[r2SCAN meta-GGA] RuAl (ruthenium aluminide) in Pm-3m, Si on Ru's site at the top of the slip by [001] on (110) (remark: this method probably overstates the magnetism): magnetic moment of Si (on the site nearest the fault plane) = 0.00 μB, magnetic moment of Si (far from the fault) = 0.00 μB